DFT results

formula & symmetry & method & volume [Å³ per atom] \\
\hline
Pd$_{5}$Zn & C2/m, No. 12 & HSE06 & 14.7 \\